Calculations on Pd5Te3 (P2) with r2SCAN+rVV10 yield a density of 9.30 g/cm3, a decomposition energy ΔE$_{d}$ (compound minus competing phases) of 23 meV atom⁻¹, a cohesive energy per atom of 4.07 eV/atom and a D(E$_{F}$) of 0.32 per eV per atom.
Calculations on KPdSb$_{2}$ (R3m, No. 160) with r2SCAN+rVV10 yield an average volume per atom of 28.6 Å³/atom.
With r2SCAN+rVV10, we obtain for Nb$_{2}$O$_{5}$Sn (Pc, No. 7) an average volume per atom of 13.8 Å³/atom.
Calculations on AgMnFeO4 (P2/m) with r2SCAN+U (remark: the magnetic order is undecided) yield a largest local moment of 3.97 μB, a μ$_{0M}$ of 0.25 T and an energy gain of the FM state over the most stable alternative spin configuration of -25 meV per magnetic atom.
Calculations on Cs2TlFeF6 (Fm-3m) with r2SCAN+U yield a heat of formation of -2.73 eV/atom.
With r2SCAN+rVV10, we obtain for a (1 0 0) slab of Pm$_{4}$Se$_{3}$Tl (I4/mmm, No. 139) a workfunction of 3.17 eV.
Calculations on CoIr$_{2}$NiO$_{6}$ (Pmn2$_{1}$, No. 31) with r2SCAN+U yield a heat of formation of -1.07 eV/atom.
With hybrid DFT (HSE06), we obtain for RbSrSi2NH6F22 (P1) a calculated band gap of 7.05 eV.
With r2SCAN+rVV10, we obtain for HfO(C2O4) (C2/c) an average volume per atom of 12.2 Å³/atom.
Calculations on As$_{5}$NbTi$_{3}$ (Cm, No. 8) with r2SCAN+rVV10 yield a decomposition energy ΔE$_{d}$ (compound minus competing phases) of 109 meV atom⁻¹.
Calculations on Na$_{4}$O$_{5}$W (C2/m, No. 12) with DFT (r2SCAN) yield a density of 4.98 g/cm3, a decomposition energy ΔE$_{d}$ (compound minus competing phases) of 6 meV atom⁻¹ and a cohesive energy per atom of 4.82 eV/atom.
With DFT (r2SCAN), we obtain for CoBeB (P21/m) a heat of formation of -0.13 eV/atom.
With DFT (r2SCAN), we obtain for Al$_{3}$Fe$_{2}$Rh (C2/m, No. 12) an average volume per atom of 12.9 Å³/atom.
Calculations on Hg$_{3}$Pd$_{2}$ (P4/nmm, No. 129) with r2SCAN+rVV10 yield a density of 13.64 g/cm3, a cohesive energy per atom of 2.37 eV/atom and a D(E$_{F}$) of 0.349 per eV per atom.
With r2SCAN+rVV10, we obtain for rock-salt ZrS (Fm-3m) a calculated band gap of 0.00 eV. Experiment gives ZrS (Fm-3m) a band gap of 0 eV (NaCl type, a metal, no gap).
With DFT (r2SCAN), we obtain for Al$_{2}$SeSi (I-42d, No. 122) a heat of formation of -0.37 eV/atom.
With DFT (r2SCAN), we obtain for Sr4CoN3 (C2/m) an average volume per atom of 22.1 Å³/atom.
With DFT (r2SCAN), we obtain for AgAu$_{6}$Ba$_{2}$ (I4/mmm, No. 139) a net magnetization of 0.00 μ_B/atom.
With DFT (r2SCAN), we obtain for AuHf$_{2}$V (I4/mmm, No. 139) a largest local moment of 2.10 μB, a μ$_{0M}$ of 0.34 T, a magnitude of the spin polarisation of the Fermi-level density of states of 18 % and an energy gain of the FM state over the most stable alternative spin configuration of 25 meV per magnetic atom.
With RPBE against the same mixture relaxed again, we obtain for Ba$_{3}$S$_{2}$Te (Pnma, No. 62) (compare: mixture) a RPBE energy relative to the mixture of competing phases of 37 meV atom⁻¹.
Calculations on CCsTe$_{2}$V$_{2}$ (P4/mmm, No. 123) with DFT (r2SCAN) (remark: the magnetic order is undecided) yield a net magnetization of 0.00 μ_B/atom.
Calculations on FeTe2 (C2/m) with r2SCAN+rVV10 yield a heat of formation of -0.04 eV/atom. As measured, FeTe2 (Pnnm) has a formation enthalpy of -17.2 kcal/mol, or -0.249 eV/atom (298 K).
Calculations on the (100) surface of Na2Mg3Pb2 (P42/mcm) with DFT (r2SCAN) yield a surface energy of 0.39 J/m2.
With r2SCAN+rVV10, we obtain for IrO$_{4}$Sn (Pmmm, No. 47) (remark: the magnetic order is undecided) a largest local moment of 0.17 μB, a μ$_{0M}$ of 0.01 T, a magnitude of the spin polarisation of the Fermi-level density of states of 2 % and an energy gain of the FM state over the most stable alternative spin configuration of -1 meV per magnetic atom.
With r2SCAN+U+rVV10, we obtain for Ca3Cu8O11 (Ama2) an average volume per atom of 11.4 Å³/atom.
Calculations on NiO$_{6}$P$_{2}$ (C2/c, No. 15) with DFT (r2SCAN) yield a largest local moment of 1.70 μB, a μ$_{0M}$ of 0.00 T and an energy gain of the FM state over the most stable alternative spin configuration of -4 meV per magnetic atom.
With r2SCAN+rVV10, we obtain for Cs$_{2}$In$_{2}$Tl (I4/mmm, No. 139) a net magnetization of 0.00 μ_B/atom.
With r2SCAN+rVV10, we obtain for CsS$_{2}$SeTa (Cmc2$_{1}$, No. 36) a density of 5.34 g/cm3, a decomposition energy ΔE$_{d}$ (compound minus competing phases) of 3 meV atom⁻¹ and a cohesive energy per atom of 4.90 eV/atom.
With DFT (r2SCAN), we obtain for B$_{2}$SmTc$_{3}$ (P6/mmm, No. 191) a density of 9.23 g/cm3, a decomposition energy ΔE$_{d}$ (compound minus competing phases) of 113 meV atom⁻¹ and a D(E$_{F}$) of 0.58 per eV per atom.
Calculations on F$_{8}$IY (P-1, No. 2) with r2SCAN+rVV10 yield a heat of formation of -2.82 eV/atom.
Calculations on Mn$_{3}$P$_{4}$RuTi (C2/m, No. 12) with r2SCAN+rVV10 yield an average volume per atom of 13.7 Å³/atom.
Calculations on CdGaLiTe$_{3}$ (C222$_{1}$, No. 20) (light: lamp, lifetime: 1, gap: HSE06, bands: semilocal) with a photovoltaic cell's simulation (drift-diffusion, with HSE06's gap and AMSET on r2SCAN's bands) yield a power conversion efficiency under lamp illumination of 26.1 %, a Voc (lamp illumination) of 0.94 V, a short-circuit current density J$_{sc}$ normalized to lamp irradiance of 348 mA/W and a fill factor (FF) under the lamp of 79 %.